Hf3Sc3Rh4In6 in Amm2 by OFR2 -> computed VBM–CBM gap 0.00 eV